HSE06 run on zinc-blende indium(III) phosphide (space group F-43m, No. 216), diffusion of interstitial Cr, path: the lowest for long-range travel, charge +1 (remark: the same calculation in r2SCAN missed its lab check) finished: isotropic part of the saddle-point elastic dipole tensor relative to the orientation-averaged ground state (positive for expansion) = -0.30 eV